First-principles data

We ran r²SCAN, against HSE06's band edges on lutetium on the germanium site in Lu2Ge2O7 in No. 12 and found that its acceptor charge transition level referenced to the VBM is 1.62 eV and its distance of the deepest charge transition level from the closer band edge is 1.62 eV.